With PBEsol, we obtain for Cr2NiCN (space group Cmc2_1) (remark: doubtful: the cell and its end members may not have kept one structure) an alloy formation enthalpy from the Cmcm parent compounds Cr3CN and Ni3CN of -21.60 meV/atom.

With PBEsol, we obtain for Sn-site Cd (next to 4 In, 6 Mg and 2 Sn) in Mg3In2Sn3 (space group P-1) (substituted fraction x = 1/12) a substitutional energy of 0.12 eV.

With r2SCAN, we obtain for Fe-site Co in FePt2Ni (space group P4/mmm) (substituted fraction x = 1/8) a lattice constant a of 3.860 Å, a c-axis lattice parameter of 3.624 Å, a mean dopant–neighbour distance over the 12 closest atoms of 2.681 Å and a lattice volume change on a per-atom basis of -0.228 %.

Calculations on Se-site I (next to 1 Hf and 2 Ti) in a sheet of HfTi2VSe8 (substituted fraction x = 1/16) with PBEsol yield a density of electronic states g(E) within roughly 0.4 eV on either side of the Fermi level of 0.437 states/eV per atom, a spin polarisation in the vicinity of the Fermi level of 42.34 %, a total spin magnetic moment of the cell of 3.313 Bohr magnetons and a largest local spin magnetic moment μ_spin of 1.265 Bohr magnetons.